First-principles data

RhH(CO)$_{4}$* dissociation into RhH(CO)$_{3}$* and CO* on H-precovered Rh(111) (9.9 H/nm²), simulation cell of 1.01 nm² in the surface plane | optB88-vdW//rev-vdW-DF2 (remark: the same calculation in rev-vdW-DF2 missed its lab check on clean surfaces' barriers) | energy of the transition state relative to the gas-phase reactant -3.37 eV
(CH$_{3}$)$_{3}$CNH$_{2}$(ad) → (CH$_{3}$)$_{3}$CNH(ad) + H(ad) on EtCp/Mo(110) (EtCp precoverage 2.3 × 10¹⁴ cm⁻²), simulation cell of 1.75 nm² in the surface plane | optB88-vdW//rev-vdW-DF2 (remark: the same calculation in rev-vdW-DF2 missed its lab check on clean surfaces' barriers; any barrier to entering the layer is left out) | energy of the transition state relative to the gas-phase reactant -0.15 eV
N$_{2}$O* → NO* + N* on acac-precovered Ir(111) (3.1 acac/nm²), 1.61 nm² cell, acac: acetylacetonate | rev-vdW-DF2 (remark: this method missed its lab check on clean surfaces' barriers; the layer has a lower arrangement that the search missed; the barrier may be far too high, as the path may not begin at the reactant's lowest pose; the search may have missed a lower arrangement of the layer) | energy of the transition state relative to the gas-phase reactant 0.09 eV
reaction Ru(CH3)Cp(CO)2* → Ru(CH3)Cp(CO)* + CO* on Ru(0001) precovered with 6.3 CH3 per nm², simulation cell of 1.59 nm² in the surface plane | RPBE//rev-vdW-DF2 (remark: the layer rearranges into a higher form than its reference, and a lower one may exist; the search may have missed a lower arrangement of the layer; any barrier to entering the layer is left out) | energy of the transition state relative to the gas-phase reactant 1.96 eV